Calculated properties

[DFT-PBEsol] GaBiSSe₃ (P1): hole effective mass m_h* harmonically averaged over directions = 0.522 m_0
[vdW-DF-cx] Mg₃La (I4/mmm): electronic density of states near the Fermi level (within about 0.2 eV) = 0.727 states/eV per atom